Computed values

r2SCAN+rVV10 gives Rb2LiInP2 (Ibam) a Rb 4p PDOS per atom integrated over occupied states of 6.0, a mean energy of the filled rubidium 4p states measured from the valence band edge of -11.93 eV, an In 5s PDOS per atom integrated over occupied states of 1.0, a mean energy of the filled indium 5s states measured from the valence band edge of -5.80 eV, an In 5p PDOS per atom integrated over occupied states of 1.9 and a P 3p PDOS per atom integrated over occupied states of 4.4.

DFT (r2SCAN) predicts that SrPtGe2 (R-3m) has a Pt 5d PDOS per atom integrated over occupied states of 9.0, an EF-referenced center of mass of the occupied Pt 5d partial DOS of -3.79 eV, a Ge 4s PDOS per atom integrated over occupied states of 1.6, an EF-referenced center of mass of the occupied Ge 4s partial DOS of -8.54 eV, a Ge 4p PDOS per atom integrated over occupied states of 3.0 and an EF-referenced center of mass of the occupied Ge 4p partial DOS of -3.10 eV.